Simulation summary

Q: What does DFT (LDA) give for Hf2WN3 (I4/mmm)?
A: The density of states within about 0.2 eV of the Fermi level is 0.416 states/eV per atom.

Q: What does PET-OMAD-S (machine-learned potential) give for BaAg2S2 (P-3m1)?
A: The shear modulus (Hill average) is 18.40 GPa, the Young's modulus (Hill average) is 50.03 GPa, the elastic constant C11 is 93.69 GPa, the elastic constant C12 is 41.06 GPa, the elastic constant C13 is 41.03 GPa and the elastic constant C33 is 100.3 GPa.

Q: What does DFT-PBEsol give for HgZn3Se4 (R3m)?
A: The computed band gap is 0.2 eV.

Task: estimate the rMS-RPBEl result for hexagonal PdTe.
Answer: density of states within about 0.2 eV of the Fermi level 0.503 states/eV per atom, mean Fermi velocity 6.006 10⁵ m/s, Drude plasma energy (mean over directions) 5.980 eV, Drude plasma energy (in the basal plane) 5.456 eV, Drude plasma energy (along c) 6.910 eV and resistivity times mean free path, ρλ (mean over directions) 9.392 10⁻¹⁶ Ω m²

Task: estimate the r2SCAN+D3(BJ) result for Sc2ZnO4 (R3m) (pressurized to 4 GPa).
Answer: volume 12 Å³ per atom

Q: What does DFT-PBEsol give for CaSrBiAsO6 (R3)?
A: The elastic Debye temperature is 410.6 K.

Task: estimate the PET-OMat-S (machine-learned potential) result for Cs2Na2SeTe (P4mm).
Answer: volume 38 Å³ per atom

Q: What does r2SCAN+rVV10 give for Fe7Al2 (P-3m1) (at 3 GPa)?
A: The volume is 12 Å³ per atom.

Q: What does DFT-r2SCAN give for Mo2Pt3Ni (P-6m2) (remark: without LO-TO splitting)?
A: The highest zone-center phonon frequency is 240 cm⁻¹.

Q: What does WC give for Pd2AuSn2 (P-3m1)?
A: The volume is 20 Å³ per atom.

Task: estimate the r2SCAN-L result for Ti6AlSb2 (P-62m) (fixed Ti6SnSb2 cell).
Answer: density of states within about 0.2 eV of the Fermi level 0.507 states/eV per atom

Q: What does DFT-PBEsol give for Si2CGe (P-4m2) (pressurized to 5 GPa)?
A: The resistivity times mean free path, ρλ (in the basal plane) is 16.21 10⁻¹⁶ Ω m² and the resistivity times mean free path, ρλ (along c) is 44.23 10⁻¹⁶ Ω m².